DFT results

[r2SCAN] Ge at the Σ5 (310)[001] symmetric tilt grain boundary in bcc Mo, one solute atom per 0.78 nm² (remark: only its sign was checked against measurements): Rice-Wang embrittlement energy per solute atom, signed negative for embrittlers and positive for cohesion enhancers, solute at its lowest-energy site on either fracture surface = -1.59 eV, ΔW_sep (solute at its lowest-energy fracture-surface site) = -0.32 J m-2
[r2SCAN] B at the Ru(0001)/TiN(111) coincidence interface with Ti-terminated TiN, one solute per 1.01 nm² of interface, lattice-matched at 16:13 surface cells with a 13.9° twist, mismatch strain of 0.3% and 0.3% taken up by TiN (remark: this method missed its lab check; an idealized interface, with no sites tried inside the TiN; the conductor would break within itself first): free-surface minus interface segregation energy per solute atom (Rice-Wang, negative = embrittling), with the solute on the TiN fracture surface = 0.83 eV, areal change in work of separation caused by the solute (negative if embrittling), solute on the TiN fracture surface = 0.13 J m-2
[RPBE] interstitial B at the Σ5 (310)[001] symmetric tilt grain boundary in θ-CuAl2, solute concentration at the boundary of 1 atom/0.91 nm² (remark: not checked against measurements): Rice-Wang change in work of separation per solute atom, solute left in its as-cleaved position (negative if embrittling) = -0.14 eV
[RPBE] Al at the (11-21)[1-100] symmetric tilt grain boundary in hcp Ru, one solute atom per 0.84 nm² (remark: only its sign in r2SCAN was checked against measurements): Rice-Wang embrittlement energy per solute atom, signed negative for embrittlers and positive for cohesion enhancers, solute at its lowest-energy site on either fracture surface = -0.68 eV
[RPBE] Si solute atom in the Σ9 (221)/[1-10] symmetric tilt GB of face-centred cubic Rh, solute concentration at the boundary of 1 atom/0.87 nm² (remark: only its sign in r2SCAN was checked against measurements): Rice-Wang embrittlement energy per solute atom, signed negative for embrittlers and positive for cohesion enhancers, solute at its lowest-energy site on either fracture surface = -0.30 eV
[r2SCAN] P-for-Ti substitution at the (011) twin interface in TiSi2 with the C54 structure, 1 solute atom per 1.13 nm², axes chosen with a < b < c (remark: not checked against measurements; the fracture surfaces are metastable): Rice-Wang embrittlement energy per solute atom, signed negative for embrittlers and positive for cohesion enhancers, solute at its lowest-energy site on either fracture surface = -2.84 eV, ΔW_sep (solute at its lowest-energy fracture-surface site) = -0.40 J m-2, surface segregation energy from a substitutional site in bulk TiSi2, solute at its most stable site on either fracture surface (negative if bound) = -3.68 eV
[PBEsol] In segregant at the N-terminated Cu(111)/TiN(111) coincidence interface, one solute per 0.66 nm² of interface, lattice-matched at 4:3 surface cells with a 30° twist, mismatch strain of -2.4% and -2.4% taken up by TiN (remark: the same calculation in r2SCAN missed its lab check; an idealized interface, with no sites tried inside the TiN): solute-induced change in the work of separation per solute atom in the Rice-Wang model, solute on the Cu side after fracture (negative = embrittling) = -1.16 eV
[RPBE] B substituting for Si at the coincidence interface of tetragonal WSi2(110) with Si-terminated 3C-SiC(111), one solute per 0.71 nm² of interface, lattice-matched at 4:9 surface cells with a 0.2° twist, mismatch strain of -1.7% and -2.5% taken up by SiC (remark: the same calculation in r2SCAN missed its lab check; an idealized interface, with no sites tried inside the SiC; includes a transfer of charge that parted faces wouldn't have): free-surface minus interface segregation energy per solute atom (Rice-Wang, negative = embrittling), with the solute on the SiC fracture surface = 0.13 eV
[r2SCAN] titanium atom in place of aluminum at the Σ5 [001](310) symmetric tilt grain boundary in L12 Al3Sc, solute concentration at the boundary of 1 atom/1.06 nm² (remark: not checked against measurements): Rice-Wang embrittlement energy per solute atom, signed negative for embrittlers and positive for cohesion enhancers, solute at its lowest-energy site on either fracture surface = 0.68 eV, ΔW_sep (solute at its lowest-energy fracture-surface site) = 0.10 J m-2, surface segregation energy from a substitutional site in bulk Al3Sc, solute at its most stable site on either fracture surface (negative if bound) = -0.61 eV
[PBEsol] S at the coincidence-lattice interface between Cu(111) and Si-terminated 3C-SiC(111), one solute per 0.72 nm² of interface, lattice-matched at 13:9 surface cells with a 13.9° twist, mismatch strain of -1.4% and -1.4% taken up by SiC (remark: the same calculation in r2SCAN missed its lab check; an idealized interface, with no sites tried inside the SiC; the conductor would break within itself first; includes a transfer of charge that parted faces wouldn't have): free-surface minus interface segregation energy per solute atom (Rice-Wang, negative = embrittling), with the solute on the SiC fracture surface = -2.50 eV
[PBEsol] Al substituting for Si at the (211) twin boundary in C11b MoSi2, one solute atom per 0.85 nm² (remark: not checked against measurements): Rice-Wang change in work of separation per solute atom, solute left in its as-cleaved position (negative if embrittling) = 0.60 eV
[PBEsol] Ta at the coincidence interface of Ru(0001) with β-Si3N4(0001), one solute atom per 1.58 nm², matched at 25:3 surface cells, rotated by 30°, Si3N4 strained by 2.6% and 2.6% (remark: the same calculation in r2SCAN missed its lab check; an idealized interface, with no sites tried inside the Si3N4; includes a transfer of charge that parted faces wouldn't have): free-surface minus interface segregation energy per solute atom (Rice-Wang, negative = embrittling), with the solute on the Si3N4 fracture surface = 1.96 eV
[r2SCAN] S substituting for Ni at the coincidence interface of NiAl(110) with bcc Ta(110), 0.70 nm² of interface per solute atom, supercell with 2:3 surface cells, rotation angle 0°, in-plane strains in Ta of 0.1% and 0.1% (remark: this method missed its lab check; an idealized interface, with no sites tried inside the Ta; the conductor would break within itself first): solute-induced change in the work of separation per solute atom in the Rice-Wang model, solute on the Ta side after fracture (negative = embrittling) = -2.75 eV, change in work of separation per area for cleavage that leaves the solute on tantalum = -0.63 J m-2
[r2SCAN] S at the coincidence boundary between Mo (110) and Ru (0001), 1.05 nm² of interface per solute atom, supercell with 15:16 surface cells, rotation angle 24.7°, in-plane strains in Ru of 3% and 0.9% (remark: this method missed its lab check; an idealized interface, with no sites tried inside the Ru): solute-induced change in the work of separation per solute atom in the Rice-Wang model, solute on the Ru side after fracture (negative = embrittling) = -2.92 eV, change in work of separation per area for cleavage that leaves the solute on ruthenium = -0.44 J m-2
[RPBE] C at the Σ13 (431)[-111] symmetric tilt grain boundary in fcc Cu, solute concentration at the boundary of 1 atom/0.98 nm² (remark: only its sign in r2SCAN was checked against measurements): Rice-Wang change in work of separation per solute atom, solute left in its as-cleaved position (negative if embrittling) = 0.26 eV
[RPBE] C at the coincidence interface of Mo(110) with Ti(0001), one solute atom per 1.05 nm², matched at 15:14 surface cells, rotated by 0.4°, Ti strained by 1.4% and -0.6% (remark: the same calculation in r2SCAN missed its lab check; an idealized interface, with no sites tried inside the Ti; the partner has distorted; the host has moments that may be an artifact): solute-induced change in the work of separation per solute atom in the Rice-Wang model, solute on the Mo side after fracture (negative = embrittling) = 0.99 eV
[RPBE] F at the Σ9 (114)[1-10] symmetric tilt grain boundary in fcc Ir, one solute atom per 1.25 nm² (remark: only its sign in r2SCAN was checked against measurements; the parted cell's thin grains changed as it relaxed): Rice-Wang change in work of separation per solute atom, solute left in its as-cleaved position (negative if embrittling) = -1.42 eV
[PBEsol] B at the Ir(111)/bcc Ta(110) coincidence interface, 0.77 nm² of interface per solute atom, supercell with 6:5 surface cells, rotation angle 19.5°, in-plane strains in Ta of 0.8% and -1.3% (remark: the same calculation in r2SCAN missed its lab check; an idealized interface, with no sites tried inside the Ta; the conductor would break within itself first): solute-induced change in the work of separation per solute atom in the Rice-Wang model, solute on the Ir side after fracture (negative = embrittling) = -0.54 eV
[r2SCAN] Cu in place of Al at the RuAl(110) / TiN(111) (Ti-terminated) coincidence interface, one solute per 1.64 nm² of interface, lattice-matched at 13:21 surface cells with a 11.3° twist, mismatch strain of 1.7% and -1.2% taken up by TiN (remark: this method missed its lab check; an idealized interface, with no sites tried inside the TiN; the conductor would break within itself first): free-surface minus interface segregation energy per solute atom (Rice-Wang, negative = embrittling), with the solute on the TiN fracture surface = 1.48 eV, areal change in work of separation caused by the solute (negative if embrittling), solute on the TiN fracture surface = 0.14 J m-2
[PBEsol] interstitial C at the Si-terminated CoSi2(111)–N-terminated WC-type TaN(0001) coincidence boundary, one solute per 0.86 nm² of interface, lattice-matched at 7:12 surface cells with a 10.9° twist, mismatch strain of -2.2% and -2.2% taken up by TaN (remark: the same calculation in r2SCAN missed its lab check; an idealized interface, with no sites tried inside the TaN; a lower structure may exist; the clean interface may be only metastable; a lower, rearranged form isn't counted; the conductor would break within itself first; the fracture surfaces are metastable): free-surface minus interface segregation energy per solute atom (Rice-Wang, negative = embrittling), with the solute on the TaN fracture surface = 0.56 eV
[RPBE] S segregant at the Ti-terminated Ir(111)/TiN(111) coincidence interface, one solute per 1.02 nm² of interface, lattice-matched at 16:13 surface cells with a 13.9° twist, mismatch strain of 0.8% and 0.8% taken up by TiN (remark: the same calculation in r2SCAN missed its lab check; an idealized interface, with no sites tried inside the TiN; the conductor would break within itself first): solute-induced change in the work of separation per solute atom in the Rice-Wang model, solute on the Ir side after fracture (negative = embrittling) = -3.75 eV
[PBEsol] interstitial O at the Σ5 (310)[001] symmetric tilt grain boundary in CsCl-type RuAl, one solute atom per 0.84 nm² (remark: not checked against measurements): Rice-Wang change in work of separation per solute atom, solute left in its as-cleaved position (negative if embrittling) = -0.56 eV
[PBEsol] interstitial N at the coincidence interface of C54 TiSi2(001) with Ta-terminated WC-type TaN(0001), 1.38 nm² per solute atom, 7:19 coincidence of surface unit cells, 4.2° in-plane rotation, strain in TaN of -1.2% and -1.8%, a-axis shortest and c-axis longest (remark: the same calculation in r2SCAN missed its lab check; an idealized interface, with no sites tried inside the TaN; the conductor would break within itself first): free-surface minus interface segregation energy per solute atom (Rice-Wang, negative = embrittling), with the solute on the TiSi2 fracture surface = 0.01 eV
[r2SCAN] S substitution for Ni at the (101) TB in MnP-type NiSi, solute concentration at the boundary of 1 atom/1.01 nm² (remark: not checked against measurements; the fracture surfaces are metastable): Rice-Wang embrittlement energy per solute atom, signed negative for embrittlers and positive for cohesion enhancers, solute at its lowest-energy site on either fracture surface = -2.56 eV, ΔW_sep (solute at its lowest-energy fracture-surface site) = -0.41 J m-2, surface segregation energy from a substitutional site in bulk NiSi, solute at its most stable site on either fracture surface (negative if bound) = -4.40 eV